{"formula": "ordered K0.5Li0.5N3", "sg": "I222, #23", "xc": "r2SCAN", "computed least direct gap [eV]": 4.74}
{"formula": "Ge4As2Te7", "sg": "R-3m", "xc": "HSE06", "computed least direct gap [eV]": 0.43}
{"formula": "NiGe3P4", "sg": "P-43m", "xc": "HSE06", "computed least direct gap [eV]": 0.49}
{"formula": "K3Nb2Cl15", "sg": "C2, #5", "xc": "HSE06", "computed least direct gap [eV]": 2.99}
{"formula": "SnAs2S", "sg": "Pmn2_1, #31", "xc": "HSE06", "computed least direct gap [eV]": 1.00}
{"formula": "ZnWN2", "sg": "P6_3/mmc, #194", "xc": "HSE06", "computed least direct gap [eV]": 2.38, "density [g/cm³]": 11.79, "energy above competing phases [meV/atom]": 12}
{"formula": "Tl2MoO2F4", "sg": "Cm, #8", "xc": "r2SCAN", "computed least direct gap [eV]": 3.47}
{"formula": "NaIrS2", "sg": "R-3m", "xc": "HSE06", "computed least direct gap [eV]": 2.29}
{"formula": "Ba2Mg2WSb2O12", "sg": "C2/m", "xc": "HSE06", "computed least direct gap [eV]": 4.30}
{"formula": "Hg2Zn3(CN)4Cl2", "sg": "C222", "xc": "HSE06", "computed least direct gap [eV]": 4.59}
{"formula": "Rb2AgAsCl6", "sg": "Fm-3m", "xc": "HSE06", "computed least direct gap [eV]": 3.22}
{"formula": "CsBeAs", "sg": "Imma, #74", "xc": "r2SCAN", "computed least direct gap [eV]": 1.82}